## double perovskite Sr2LaBiO6
r2SCAN, of the electrons alone, at long wavelengths results
birefringence: 0.032
refractive index: 2.061

## Ca3MoO6 (space group R-3)
r2SCAN, of the electrons alone, at long wavelengths results
birefringence: 0.050
refractive index: 1.999

## zircon-type scandium arsenate
HSE06, of the electrons alone, at long wavelengths results
birefringence: 0.135
refractive index: 1.889

## Pb2P2O7 (lead pyrophosphate) (space group P-1)
HSE06, of the electrons alone, at long wavelengths results
birefringence: 0.029
refractive index: 1.833